Calculated properties

We ran r2SCAN+rVV10 on HfInBi2 (R-3m, #166) and found that its nearest neighbours (Hf–Bi) is 3.10 Å and its nearest neighbours (In–Bi) is 3.35 Å.